Simulation summary

Crystal & Symmetry & Case & Functional & Remark & Result \\
\hline
monoclinic Zr$_2$CoSi$_2$ & C2/m & - & r2SCAN+rVV10 & - & density of states within about 0.2 eV of the Fermi level 0.666 states/eV per atom \\
tetragonal WPd$_2$Ag(110) & P4/mmm & 7.9 Å film & r2SCAN+D3(BJ)-ATM & - & density of states within about 0.2 eV of the Fermi level 0.540 states/eV per atom \\
Ir5Pt & P4/mmm & - & HISS & - & density of states within about 0.2 eV of the Fermi level 0.729 states/eV per atom \\
V2Pt & I4/mmm & (101) surface, 12.9 Å film & DFT-PBEsol & - & density of states within about 0.2 eV of the Fermi level 0.991 states/eV per atom \\
HfTi4C5 & I4/mmm & (110) surface, 4.4 Å film & hybrid DFT (HSE06) & doubtful & density of states within about 0.2 eV of the Fermi level 0.108 states/eV per atom \\
orthorhombic Fe$_2$Ni(001) & Cmcm & 8.5 Å film & DFT-PBEsol & - & density of states within about 0.2 eV of the Fermi level 1.021 states/eV per atom; spin polarisation near the Fermi level -51.18 %; largest spin moment on one atom 2.916 μB \\
Ca3Pt4Ga2 & C2/m & (110) surface, 7.8 Å film & DFT (LDA) & doubtful & density of states within about 0.2 eV of the Fermi level 0.452 states/eV per atom \\
SrAu$_4$ZnIn & - & (100) surface slab, about 7 Å thick, with Ag for the outermost Au & DFT (r2SCAN) & - & density of states within about 0.2 eV of the Fermi level 0.336 states/eV per atom \\
rhombohedral Y$_4$PdCu$_2$Zn & R$\bar{3}$m & - & DFT-PBEsol & - & density of states within about 0.2 eV of the Fermi level 0.612 states/eV per atom; shear modulus (Hill average) 36.94 GPa; Young's modulus (Hill average) 96.11 GPa; elastic constant C11 130.6 GPa; elastic constant C12 57.33 GPa; elastic constant C13 53.40 GPa \\
orthorhombic FeB(001) & Pnma & 7.9 Å film & WC & - & density of states within about 0.2 eV of the Fermi level 0.676 states/eV per atom; spin polarisation near the Fermi level -47.28 %; largest spin moment on one atom 1.786 μB \\
tetragonal AgZn$_4$(110) & I4/m & 13.0 Å film & SCAN+rVV10 & - & density of states within about 0.2 eV of the Fermi level 0.305 states/eV per atom \\
orthorhombic PuSi & Pnma & - & PBEsol+SOC & - & density of states within about 0.2 eV of the Fermi level 3.024 states/eV per atom; largest spin moment on one atom 4.768 μB; largest orbital moment on one atom, in size 2.443 μB \\
orthorhombic MnCo$_3$Ga$_2$(010) & Cmmm & 17.8 Å film & DFT (r2SCAN) & - & density of states within about 0.2 eV of the Fermi level 0.549 states/eV per atom; spin polarisation near the Fermi level 1.04 %; largest spin moment on one atom 3.361 μB \\
orthorhombic AuCu$_3$In(001) & Imma & 6.4 Å film & DFT (r2SCAN) & - & density of states within about 0.2 eV of the Fermi level 0.289 states/eV per atom \\
tetragonal CaZn$_2$AlSi(100) & I$\bar{4}$m2 & 8.0 Å film & hybrid DFT (HSE06) & doubtful & density of states within about 0.2 eV of the Fermi level 0.294 states/eV per atom \\
AuPd$_2$InSn$_2$ & - & (10$\bar{1}$0) surface slab, about 12 Å thick (on the ordered crystal's own axes), with Cu for the outermost Sn & hybrid DFT (HSE06) & - & density of states within about 0.2 eV of the Fermi level 0.324 states/eV per atom \\